According to DFT-HSE06, a neutral sulfur vacancy (site 1 of 3) in ordered Cd₀.₈Hg₀.₂S₀.₆Te₀.₄ (space group Cm) (30-atom cell) has a calculated widest gap near the Fermi level of 1.543 eV and a calculated gap between filled and empty levels of 1.543 eV.
At the DFT-r2SCAN level, the (11-20) surface of BaRhPd2Ga4 (space group R-3m) (10.6 Å film) shows a density of states within about 0.2 eV of the Fermi level of 0.601 states/eV per atom.
According to DFT-HSE06, Zr5TaRu8AlGa (space group P2/m) has a volume of 16.0 Å³/atom.
At the AK13 level, selenium at the oxygen position (site 1 of 3) in zinc metasilicate (ZnSiO₃) (space group Ibam) (1 in 24) shows a calculated widest gap near the Fermi level of 5.029 eV and a calculated gap between filled and empty levels of 5.029 eV.
According to r²SCAN+D3(BJ), AgGaP₂SeS₅ (space group P1) has an electron effective mass of 0.35 m_e.
According to DFT-HSE06, a SnGe₄Si(100) slab (space group I-4m2) (6.1 Å film, hydrogen-capped) has a calculated band gap of 1.79 eV.
According to DFT-r2SCAN, the (110) surface of Ag3Al7 (space group C2/m) (11.5 Å film) has a surface energy of 0.90 J/m2.
At the DFT-r2SCAN level, the (110) surface of Cs2ThH2S4 (space group P-1) (9.8 Å film) shows an ionization potential of 4.80 eV.
According to r²SCAN+SOC, Ni3Sn (space group P63/mmc) has a density of states within about 0.4 eV of the Fermi level of 0.801 states/eV per atom.
According to DFT-HSE06, an Ir₅Rh(110) slab (space group Amm2) (4.6 Å film) (remark: doubtful) has a density of states within about 0.2 eV of the Fermi level of 0.979 states/eV per atom.
According to DFT-r2SCAN, a neutral fluorine vacancy (site 1 of 2) in CsH₄AlO₂F₄ (space group C2/c) (24-atom cell, from the pure elements) (remark: doubtful: a label or description may not fit the structure that was computed) has a formation energy of 6.82 eV.
According to DFT-PBEsol, Y3Sc2InN6 (space group C2/m) has a bulk modulus of 180 GPa.